Calculated properties

DFT-r2SCAN gives Nb_Al in InAl7N8 [Cm] (atomically ordered alloy, substitution at the 4b Wyckoff site, 4 neighbouring N atoms, average site–N distance 1.90 Å) a net atomic charge of Nb from Bader analysis, defect charge state +2 of 2.41 e, a net atomic charge of Nb from Bader analysis, defect charge state +1 of 2.08 e and a net atomic charge of Nb from Bader analysis, defect charge state 0 of 1.71 e.